Calculated properties

Cs2Br2Cl3F (P3m1, No. 156)
functional: r2SCAN+D4
remark: doubtful: it includes the strain energy of another functional's geometry
alloy formation enthalpy from the P63/mmc parent compounds CsBrF2 and CsBrCl2: 15.18 meV per atom